Simulation summary

Calculations on the (0001) surface of Hf3PbB5 (P-6m2) with r²SCAN (remark: on (0001), next to Pb) yield a dissociative adsorption barrier of gas-phase H₂ (r2SCAN) of 1.88 eV, a r2SCAN transition-state energy for H₂ dissociation of 1.88 eV and a r2SCAN dissociative adsorption energy of H₂ (adjacent fragments) of 1.52 eV.